Simulation summary

1. V3ZrS8 [R-3m, rhombohedral], using the Hf3ZrS8 cell parameters: PBEsol+DMFT long-time d-shell moment in the paramagnet (maximum over sites) 1.084 Bohr magnetons, maximum instantaneous local moment of a d shell 1.915 Bohr magnetons, mass enhancement factor 2.097
2. Ti2NbCu12 [I4/m, tetragonal], under 15 GPa pressure: PBEsol+DMFT long-time d-shell moment in the paramagnet (maximum over sites) 0.246 Bohr magnetons, maximum instantaneous local moment of a d shell 1.770 Bohr magnetons, mass enhancement factor 1.147
3. CoReS4 [Cmmm, orthorhombic]: PBEsol+DMFT long-time d-shell moment in the paramagnet (maximum over sites) 0.185 Bohr magnetons, maximum instantaneous local moment of a d shell 1.371 Bohr magnetons, mass enhancement factor 1.083
4. HfMoNb [I4mm, tetragonal]: PBEsol+DMFT long-time d-shell moment in the paramagnet (maximum over sites) 0.146 Bohr magnetons, maximum instantaneous local moment of a d shell 1.738 Bohr magnetons, mass enhancement factor 1.089
5. Hf5Fe4Al [P4/mmm, tetragonal]: PBEsol+DMFT long-time d-shell moment in the paramagnet (maximum over sites) 0.462 Bohr magnetons, maximum instantaneous local moment of a d shell 1.712 Bohr magnetons, mass enhancement factor 1.525
6. Ti3VRu2Si4 [Amm2], +3% uniaxial strain along [010]: PBEsol+DMFT long-time d-shell moment in the paramagnet (maximum over sites) 0.827 Bohr magnetons, maximum instantaneous local moment of a d shell 2.051 Bohr magnetons, mass enhancement factor 1.454
7. VSn2Pt2S10 [P-3m1, trigonal]: PBEsol+DMFT long-time d-shell moment in the paramagnet (maximum over sites) 1.173 Bohr magnetons, maximum instantaneous local moment of a d shell 2.023 Bohr magnetons, mass enhancement factor 2.040
8. Rh2Ga2Sn [P-3m1]: PBEsol+DMFT long-time d-shell moment in the paramagnet (maximum over sites) 0.029 Bohr magnetons, maximum instantaneous local moment of a d shell 1.141 Bohr magnetons, mass enhancement factor 1.061
9. Cs2NaTiCl6 [Fm-3m]: PBEsol+DMFT long-time d-shell moment in the paramagnet (maximum over sites) 0.994 Bohr magnetons, maximum instantaneous local moment of a d shell 1.377 Bohr magnetons
10. PdCo2Pt5Ni2 [P2/m], -2% uniaxial strain along [100]: PBEsol+DMFT long-time d-shell moment in the paramagnet (maximum over sites) 1.397 Bohr magnetons, maximum instantaneous local moment of a d shell 1.842 Bohr magnetons, mass enhancement factor 2.407
11. AgFeP [P4/nmm, tetragonal], under 1.5 GPa pressure: PBEsol+DMFT long-time d-shell moment in the paramagnet (maximum over sites) 0.117 Bohr magnetons, maximum instantaneous local moment of a d shell 1.668 Bohr magnetons, mass enhancement factor 1.294
12. Nb2Ir2In [P4/mbm, tetragonal]: PBEsol+DMFT long-time d-shell moment in the paramagnet (maximum over sites) 0.077 Bohr magnetons, maximum instantaneous local moment of a d shell 1.720 Bohr magnetons, mass enhancement factor 1.070
13. LaMnIn5 [P4/mmm, tetragonal]: PBEsol+DMFT long-time d-shell moment in the paramagnet (maximum over sites) 2.911 Bohr magnetons, maximum instantaneous local moment of a d shell 3.194 Bohr magnetons
14. C6H16CoN10O8 [P-1, triclinic], +2.4% (001) biaxial strain: PBEsol+DMFT long-time d-shell moment in the paramagnet (maximum over sites) 2.885 Bohr magnetons, maximum instantaneous local moment of a d shell 2.905 Bohr magnetons
15. Mn2Fe3Co2Pt [C2/m, monoclinic], +1.2% uniaxial strain parallel to [001]: PBEsol+DMFT long-time d-shell moment in the paramagnet (maximum over sites) 3.380 Bohr magnetons, maximum instantaneous local moment of a d shell 3.578 Bohr magnetons
16. MnGe4S5 [I4, tetragonal], using the MnGe4Se5 cell parameters: PBEsol+DMFT long-time d-shell moment in the paramagnet (maximum over sites) 4.758 Bohr magnetons, maximum instantaneous local moment of a d shell 4.785 Bohr magnetons